formula & system & theory & remark & result \\
\hline
gaseous AlMeEt & name: ethyl(methyl)aluminium & G0W0@ωB97X-D3(BJ)//ωB97X-D3(BJ) & not checked against measurements & binding energy of occupied level 7 (counted from the highest, with levels of like energy grouped) 13.0 eV; binding energy of occupied level 8 (counted from the highest, with levels of like energy grouped) 13.9 eV; binding energy of occupied level 9 (counted from the highest, with levels of like energy grouped) 14.6 eV; binding energy of occupied level 10 (counted from the highest, with levels of like energy grouped) 15.1 eV; binding energy of occupied level 11 (counted from the highest, with levels of like energy grouped) 20.0 eV; binding energy of occupied level 12 (counted from the highest, with levels of like energy grouped) 21.9 eV \\
gaseous Si(NHSiMe3) & name: (trimethylsilylamido)silicon & G0W0@ωB97X-D3(BJ)//ωB97X-D3(BJ) & not checked against measurements & binding energy of occupied level 7 (counted from the highest, with levels of like energy grouped) 11.7 eV; binding energy of occupied level 8 (counted from the highest, with levels of like energy grouped) 13.1 eV; binding energy of occupied level 9 (counted from the highest, with levels of like energy grouped) 13.7 eV; binding energy of occupied level 10 (counted from the highest, with levels of like energy grouped) 14.0 eV; binding energy of occupied level 11 (counted from the highest, with levels of like energy grouped) 14.5 eV; binding energy of occupied level 12 (counted from the highest, with levels of like energy grouped) 14.8 eV \\
gaseous Mo(C4H6)(CO)2 & name: (butadiene)dicarbonylmolybdenum & G0W0@ωB97X-D3(BJ)//ωB97X-D3(BJ) & not checked against measurements & binding energy of occupied level 7 (counted from the highest, with levels of like energy grouped) 13.8 eV; binding energy of occupied level 8 (counted from the highest, with levels of like energy grouped) 14.3 eV; binding energy of occupied level 9 (counted from the highest, with levels of like energy grouped) 14.3 eV; binding energy of occupied level 10 (counted from the highest, with levels of like energy grouped) 14.9 eV; binding energy of occupied level 11 (counted from the highest, with levels of like energy grouped) 15.2 eV; binding energy of occupied level 12 (counted from the highest, with levels of like energy grouped) 17.0 eV \\
gaseous InMe(SiMe3) & name: methyl(trimethylsilyl)indium & G0W0@ωB97X-D3(BJ)//ωB97X-D3(BJ) & not checked against measurements & binding energy of occupied level 7 (counted from the highest, with levels of like energy grouped) 13.5 eV; binding energy of occupied level 8 (counted from the highest, with levels of like energy grouped) 13.8 eV; binding energy of occupied level 9 (counted from the highest, with levels of like energy grouped) 14.3 eV; binding energy of occupied level 10 (counted from the highest, with levels of like energy grouped) 14.6 eV; binding energy of occupied level 11 (counted from the highest, with levels of like energy grouped) 15.5 eV; binding energy of occupied level 12 (counted from the highest, with levels of like energy grouped) 21.2 eV \\
gaseous Ni(OH)2 & name: dihydroxonickel & G0W0@ωB97X-D3(BJ)//ωB97X-D3(BJ) & not checked against measurements & binding energy of occupied level 7 (counted from the highest, with levels of like energy grouped) 12.0 eV; binding energy of occupied level 8 (counted from the highest, with levels of like energy grouped) 12.2 eV; binding energy of occupied level 9 (counted from the highest, with levels of like energy grouped) 12.8 eV; binding energy of occupied level 10 (counted from the highest, with levels of like energy grouped) 12.9 eV; binding energy of occupied level 11 (counted from the highest, with levels of like energy grouped) 14.9 eV; binding energy of occupied level 12 (counted from the highest, with levels of like energy grouped) 16.3 eV \\
gaseous CF3CO & name: trifluoroacetyl radical & G0W0@ωB97X-D3(BJ)//ωB97X-D3(BJ) & not checked against measurements & binding energy of occupied level 7 (counted from the highest, with levels of like energy grouped) 16.7 eV; binding energy of occupied level 8 (counted from the highest, with levels of like energy grouped) 17.0 eV; binding energy of occupied level 9 (counted from the highest, with levels of like energy grouped) 17.8 eV; binding energy of occupied level 10 (counted from the highest, with levels of like energy grouped) 18.6 eV; binding energy of occupied level 11 (counted from the highest, with levels of like energy grouped) 19.1 eV; binding energy of occupied level 12 (counted from the highest, with levels of like energy grouped) 21.3 eV \\
gaseous Co(NH2)(cod) & name: amido(1,5-cyclooctadiene)cobalt & G0W0@ωB97X-D3(BJ)//ωB97X-D3(BJ) & not checked against measurements & binding energy of occupied level 7 (counted from the highest, with levels of like energy grouped) 8.6 eV; binding energy of occupied level 8 (counted from the highest, with levels of like energy grouped) 8.9 eV; binding energy of occupied level 9 (counted from the highest, with levels of like energy grouped) 8.9 eV; binding energy of occupied level 10 (counted from the highest, with levels of like energy grouped) 9.7 eV; binding energy of occupied level 11 (counted from the highest, with levels of like energy grouped) 9.8 eV; binding energy of occupied level 12 (counted from the highest, with levels of like energy grouped) 10.0 eV \\
gaseous SiFCl & name: chlorofluorosilylene & G0W0@ωB97X-D3(BJ)//ωB97X-D3(BJ) & not checked against measurements & binding energy of occupied level 7 (counted from the highest, with levels of like energy grouped) 25.6 eV; binding energy of occupied level 8 (counted from the highest, with levels of like energy grouped) 37.5 eV \\
gaseous SiFClBr2 & name: dibromochlorofluorosilane & G0W0@ωB97X-D3(BJ)//ωB97X-D3(BJ) & - & binding energy of occupied level 7 (counted from the highest, with levels of like energy grouped) 14.1 eV; binding energy of occupied level 8 (counted from the highest, with levels of like energy grouped) 14.3 eV; binding energy of occupied level 9 (counted from the highest, with levels of like energy grouped) 16.5 eV; binding energy of occupied level 10 (counted from the highest, with levels of like energy grouped) 16.9 eV; binding energy of occupied level 11 (counted from the highest, with levels of like energy grouped) 16.9 eV; binding energy of occupied level 12 (counted from the highest, with levels of like energy grouped) 19.3 eV \\
gaseous SiCl3(OCH2CF3) & name: trichloro(2,2,2-trifluoroethoxy)silane & G0W0@ωB97X-D3(BJ)//ωB97X-D3(BJ) & - & binding energy of occupied level 7 (counted from the highest, with levels of like energy grouped) 13.6 eV; binding energy of occupied level 8 (counted from the highest, with levels of like energy grouped) 14.7 eV; binding energy of occupied level 9 (counted from the highest, with levels of like energy grouped) 15.4 eV; binding energy of occupied level 10 (counted from the highest, with levels of like energy grouped) 15.5 eV; binding energy of occupied level 11 (counted from the highest, with levels of like energy grouped) 15.7 eV; binding energy of occupied level 12 (counted from the highest, with levels of like energy grouped) 15.8 eV \\
gaseous Ca(allyl) & name: (allyl)calcium & G0W0@ωB97X-D3(BJ)//ωB97X-D3(BJ) & not checked against measurements & binding energy of occupied level 7 (counted from the highest, with levels of like energy grouped) 15.9 eV; binding energy of occupied level 8 (counted from the highest, with levels of like energy grouped) 18.3 eV; binding energy of occupied level 9 (counted from the highest, with levels of like energy grouped) 21.2 eV; binding energy of occupied level 10 (counted from the highest, with levels of like energy grouped) 24.8 eV \\
gaseous IrCp(PF3) & name: (cyclopentadienyl)(trifluorophosphine)iridium & G0W0@ωB97X-D3(BJ)//ωB97X-D3(BJ) & not checked against measurements; a ground state's spin is unsure & binding energy of occupied level 7 (counted from the highest, with levels of like energy grouped) 9.8 eV; binding energy of occupied level 8 (counted from the highest, with levels of like energy grouped) 10.1 eV; binding energy of occupied level 9 (counted from the highest, with levels of like energy grouped) 10.4 eV; binding energy of occupied level 10 (counted from the highest, with levels of like energy grouped) 10.7 eV; binding energy of occupied level 11 (counted from the highest, with levels of like energy grouped) 11.2 eV; binding energy of occupied level 12 (counted from the highest, with levels of like energy grouped) 12.9 eV \\
gaseous SnMe2Br & name: bromodimethyltin & G0W0@ωB97X-D3(BJ)//ωB97X-D3(BJ) & not checked against measurements & binding energy of occupied level 7 (counted from the highest, with levels of like energy grouped) 11.2 eV; binding energy of occupied level 8 (counted from the highest, with levels of like energy grouped) 11.3 eV; binding energy of occupied level 9 (counted from the highest, with levels of like energy grouped) 14.4 eV; binding energy of occupied level 10 (counted from the highest, with levels of like energy grouped) 14.6 eV; binding energy of occupied level 11 (counted from the highest, with levels of like energy grouped) 14.9 eV; binding energy of occupied level 12 (counted from the highest, with levels of like energy grouped) 15.5 eV \\
gaseous SFCl & name: chlorofluorosulfur & G0W0@ωB97X-D3(BJ)//ωB97X-D3(BJ) & - & binding energy of occupied level 7 (counted from the highest, with levels of like energy grouped) 17.8 eV \\
gaseous Hf(iPr)(OMe)3 & name: isopropyltrimethoxohafnium & G0W0@ωB97X-D3(BJ)//ωB97X-D3(BJ) & not checked against measurements & binding energy of occupied level 7 (counted from the highest, with levels of like energy grouped) 13.2 eV; binding energy of occupied level 8 (counted from the highest, with levels of like energy grouped) 13.6 eV; binding energy of occupied level 9 (counted from the highest, with levels of like energy grouped) 14.4 eV; binding energy of occupied level 10 (counted from the highest, with levels of like energy grouped) 14.8 eV; binding energy of occupied level 11 (counted from the highest, with levels of like energy grouped) 15.1 eV; binding energy of occupied level 12 (counted from the highest, with levels of like energy grouped) 15.3 eV \\
gaseous GeMe(NH2)3 & name: triamino(methyl)germane & G0W0@ωB97X-D3(BJ)//ωB97X-D3(BJ) & - & binding energy of occupied level 7 (counted from the highest, with levels of like energy grouped) 14.3 eV; binding energy of occupied level 8 (counted from the highest, with levels of like energy grouped) 14.5 eV; binding energy of occupied level 9 (counted from the highest, with levels of like energy grouped) 16.0 eV; binding energy of occupied level 10 (counted from the highest, with levels of like energy grouped) 16.4 eV; binding energy of occupied level 11 (counted from the highest, with levels of like energy grouped) 17.5 eV \\